Task: estimate the the learned potential PET-MAD, at its own relaxed structure and not DFT's result for orthorhombic BaCuRhS<sub>3</sub> (Cmcm).
Answer: volume in a learned potential, at its own relaxed structure 19.66 Å³ per atom, formation energy in a learned potential, at its own relaxed structures -1.057 eV per atom and energy above rivals in a learned potential, at its own relaxed structures 93 meV per atom